At the r²SCAN level, ScCu2GaO4 (P-3m1, no. 164) (+0.75% biaxial strain in the (0001) plane) shows a minimum optical phonon frequency ω_min at the Γ point (imaginary modes negative) of 58.38 cm⁻¹, an average lattice thermal conductivity at 300 K of 16.01 W/m-K, a phonon thermal conductivity κ_ph in the plane normal to c at 300 K of 12.61 W/m-K, a lattice contribution to the c-axis thermal conductivity at 300 K of 22.80 W/m-K and an average lattice thermal conductivity of the isotopically pure crystal at 300 K of 16.27 W/m-K.

According to HSE06, BaCuZnAl (R3m) has an E_f of -0.23 eV per atom.